Computed values

Within r2SCAN+rVV10, the reaction nPrCOOH → C4H7O2* + H* (by C-H scission; nPrCOOH = butanoic acid) on bare W(110) (1.13 nm² cell) (remark: this method missed its lab check on barriers; the adsorbed molecule has a nearly broken bond) is found to have an activation barrier (from the adsorbed state) of 0.59 eV.
The reaction O-H* + Mo(NtBu)2(NMe2)2 → O-Mo(NtBu)(NHtBu)(NMe2)2* (Mo(NtBu)2(NMe2)2 = bis(tert-butylimido)bis(dimethylamido)molybdenum) on β-Si3N4(0001) surface terminated with 6.0 OH nm⁻² and 6.0 NH nm⁻² (1.50 nm² surface unit cell) was studied in rev-vdW-DF2//r2SCAN+rVV10 (remark: r2SCAN+rVV10 missed its lab check on barriers; a lower path may exist; the slab has a lower form), where its activation barrier (from the adsorbed state) equals 0.57 eV and its transition-state energy (relative to the separated reactants) equals -0.41 eV.
The reaction H* + H* → H2(g) (recombinative desorption; both atoms leave one Si atom) with both atoms from the first of two neighbouring top atoms that aren't dimerised (SiH-H and SiH-H) on H-covered Si(001)-2×1, strained by +3.0% in its plane (2.51 nm² cell) was studied in RPBE//r2SCAN+rVV10 (remark: r2SCAN+rVV10 missed its lab check on barriers; the saddle may be that of another motion), where its activation barrier equals 1.87 eV and its reverse barrier (from the adsorbed products) equals 0.09 eV.
Within r2SCAN+rVV10, the reaction CH3* + H* → CH4(g) (recombinative desorption) at two neighbouring rebonded atoms at a step's foot (Ge-CH3 and Ge-H) on otherwise Cl-covered Si(001)-(2×1) with SB steps (rebonded) (surface cell area 4.73 nm²) (remark: this method missed its lab check on barriers; a state with two lone dangling bonds may have a lower, spin-polarized form) is found to have an activation barrier of 2.42 eV and a reverse barrier (from the adsorbed products) of 1.13 eV.
Within HSE06-D3(BJ)//r2SCAN+rVV10, the reaction N-H* + SiMe3(NMe2) → N-SiMe3* + HNMe2 (first ligand exchange) on aminated monoclinic HfO2(001), with 3.8 bridging NH2 and 3.8 bridging OH per nm² (surface cell area 1.06 nm²) (remark: r2SCAN+rVV10 missed its lab check on barriers) is found to have an activation barrier (from the adsorbed state) of 1.58 eV, a transition-state energy (relative to the separated reactants) of 0.72 eV, a reverse barrier (from the adsorbed products) of 1.63 eV and an overall barrier (largest rise from any state to a later one, desorption included) of 1.58 eV.
The etch step (*CH2)2(*O)SiF + HF(g) + HF(g) → (*CH2)(*O)SiF2 + *CH3 + HF(g) (HF breaking the Si-C back bond, with a second HF as the proton's relay; CH2 in place of two of the site's O neighbours) on hydroxylated low-cristobalite SiO2(101) with 4.9 non-geminal silanols per nm² (surface unit cell of 1.63 nm²) was studied in rev-vdW-DF2//r2SCAN+rVV10 (remark: r2SCAN+rVV10 missed its lab check on barriers), where its activation barrier (from the adsorbed state) equals 2.48 eV, its transition-state energy (relative to the separated reactants) equals 1.33 eV and its reverse barrier (from the adsorbed products) equals 2.49 eV.
Within rev-vdW-DF2//r2SCAN+rVV10, the reaction ZnEt2 → ZnEt* + Et* (ZnEt2 = diethylzinc) on bare TiN(100) (1.16 nm² cell) (remark: r2SCAN+rVV10 missed its lab check on barriers) is found to have an activation barrier (from the adsorbed state) of 1.19 eV and a transition-state energy (relative to the separated reactants) of 0.28 eV.
The etch step *MoO + *F → MoOF(g) (the Mo is an adatom, and takes F from the terrace) on Mo(110) with 3.6 F per nm² on its terrace (1.12 nm² cell) was studied in r2SCAN+rVV10 (remark: not checked against measurements), where its activation barrier equals 0.40 eV and its reverse barrier (from the adsorbed products) equals 0.61 eV.
Within optB88-vdW//r2SCAN+rVV10, the reaction Mo(PhEt)2 → Mo(PhEt)* + PhEt (Mo(PhEt)2 = bis(ethylbenzene)molybdenum) on hydroxylated monoclinic ZrO2(-111) with 4.5 bridging OH nm⁻² (1.33 nm² surface unit cell) (remark: r2SCAN+rVV10 missed its lab check on barriers; a higher saddle may lie on the way; a lower path may exist) is found to have an activation barrier (from the adsorbed state) of 1.67 eV and a transition-state energy (relative to the separated reactants) of 0.41 eV.
Within r2SCAN+rVV10, the reaction O-H* + BuCN → O-(BuCN·H)* (BuCN = pentanenitrile) on amorphous Al2O3 with 7.2×10¹⁴ OH/cm² (1.11 nm² surface unit cell) (remark: this method missed its lab check on barriers; a higher saddle may lie on the way; one patch of a glass that a learned potential made; the slab has a lower form) is found to have an activation barrier (from the adsorbed state) of 1.36 eV and a transition-state energy (relative to the separated reactants) of 0.19 eV.
Within RPBE//r2SCAN+rVV10, the reaction Si2H6(g) → SiH3* + SiH3* (dissociative adsorption) at the two atoms of one dimer (bare Ge and bare Ge) on H/Ge(001)-(2×1), H-covered everywhere but the reaction site (surface cell area 2.56 nm²) (remark: r2SCAN+rVV10 missed its lab check on barriers) is found to have an activation barrier (from the adsorbed state) of 0.62 eV, a transition-state energy (relative to the separated reactants) of 0.81 eV, a reverse barrier of 2.00 eV and an overall barrier (largest rise from any state to a later one) of 0.81 eV.
Within r2SCAN+rVV10, the reaction H2(g) + CH3* → H* + CH4(g) (exchange with a surface group; the molecule's H atom bonds to the surface group's C atom, and the rest of the molecule stays on the surface) at a surface In atom on otherwise clean mixed-dimer InP(001)-(2×4) surface (neighbouring P capped by H, 2.77 nm² simulation cell) (remark: not checked against measurements) is found to have an activation barrier (from the adsorbed state) of 1.81 eV, a transition-state energy (relative to the separated reactants) of 1.77 eV and a reverse barrier (from the adsorbed products) of 2.35 eV.